formula; symmetry; case; functional; remark; surface energy [J m-2]; measured
MnNb2; P4_2/mnm, tetragonal; (110) face; r²SCAN; -; 2.45; -
KLiLa5MoTc4O18; Pc; (100) surface; r²SCAN; may be polar; 1.45; -
Cu12GeS16V4; R3m, rhombohedral; (10-10) face; r²SCAN; -; 0.36; -
Bi2FeMoO7; Cc, monoclinic; (11-2) face; r2SCAN+rVV10; may be polar; 0.80; -
CeSm2Ru2; C2/c; (20-1) surface; r²SCAN; -; 0.98; -
CCoLa; P4_2/mmc, tetragonal; (102) face, non-spin-polarized; GGA-PBEsol; -; 1.21; -
LaPd5; P6/mmm, hexagonal; (10-10) face; r²SCAN; -; 1.46; -
Be5B12; R3m; (10-14) surface; r²SCAN; -; 1.50; -
aragonite-type strontium carbonate; -; (210) face; r²SCAN; -; 0.55; -
CdLi2SnTe4; Pmn2_1, orthorhombic; (230) face; r2SCAN+rVV10; -; 0.31; -
B2O3 (boron oxide); Cc, monoclinic; (023) face; r²SCAN; -; 0.81; B2O3 (phase not stated): mean surface energy = 0.096 J/m² (solid)
MnSiO3; P21/c; (011) surface; r2SCAN+U; -; 1.11; -
CdPo (cadmium polonide); F-43m, cubic; (110) face; r²SCAN; -; 0.21; -
N4OTi4; I4/m, tetragonal; (110) face; r²SCAN; -; 1.64; -
Fe2Ga9RuSc3; P4/mmm, tetragonal; (111) face; r²SCAN; -; 1.49; -
chalcopyrite silver gallium selenide; -; (110) face; r²SCAN; -; 0.34; -
ZrTi3CrMn3Fe4; Pm; (111) surface; r²SCAN; -; 2.44; -
Ge6Sb; R-3m; (0001) surface; r²SCAN; -; 0.04; -
Ga4N4Ni3SV12; R3, rhombohedral; (02-21) face, non-spin-polarized; r²SCAN; -; 2.39; -
Mn2Nb5O4; I4/mmm, tetragonal; (114) face, non-spin-polarized; r²SCAN; -; 2.29; -
Sc2Te3 (scandium(III) telluride); Fddd, orthorhombic; (012) face; r2SCAN+rVV10; -; 0.59; -
CoGeMn3; P2_13, cubic; (110) face; r²SCAN; -; 1.70; -
Au3Os5Ta24; C222, orthorhombic; (021) face; r²SCAN; -; 3.01; -
Na3Sr5Nb4V4O24; C2; (11-2) surface; r²SCAN; -; 1.18; -